DFT results

## ScLuTa2O8 (P2), uniaxially strained by +1.5% along [001]
DFT (PBE) results
computed minimum direct energy gap: 4.012 eV

## SnSi2 (Imm2)
PBE0@PBE results
computed minimum direct energy gap: 1.864 eV

## MgZnGe2O6 (R3), external pressure of 6 GPa
r2SCAN meta-GGA results
computed minimum direct energy gap: 4.103 eV

## PbCdSe2 (P3m1)
HSE06@PBE results
computed minimum direct energy gap: 2.201 eV

## K3TaNb2O9 (P4/mmm)
HSE06@PBE results
computed minimum direct energy gap: 3.917 eV

## tetrasodium orthosilicate (Na4SiO4) (P-1), uniaxially strained by -2% along [010]
DFT (PBE) results
computed minimum direct energy gap: 3.327 eV

## Sr2Zr7O16 (R-3)
HSE06@PBE results
computed minimum direct energy gap: 6.204 eV

## ferroelectric CDP, -2.4% (001) biaxial strain, out-of-plane dimension fixed
HSE06 hybrid DFT results
computed minimum direct energy gap: 7.470 eV